r2SCAN+rVV10 on r2SCAN geometries predicts that brittle cleavage parallel to the (10-10) crystallographic plane of Al2O3 [R-3c] (corundum lattice, split between atomic layers spaced by 1.15 Å, exposing oxygen on each side) (remark: not checked against measurements) has a rigid work of separation (both faces together, unrelaxed) of 8.20 J/m² and a peak traction (in rigid separation, estimated at r2SCAN's peak opening) of 57.4 GPa.